Formula & Space group & Functional & Bulk modulus [GPa] & measured \\
\hline
InGa$_{2}$AlAs$_{4}$ & I$\bar{4}$ & r2SCAN & 70 & - \\
BaIrTe & P-6m2 & PET-OMat-S (machine-learned potential) & 65 & - \\
indium niobate & Cmcm & r2SCAN & 75 & InNbO4 (wolframite, P2/c): bulk modulus = 179 GPa \\
K2InH5 & P4/mmm & PBEsol & 17 & - \\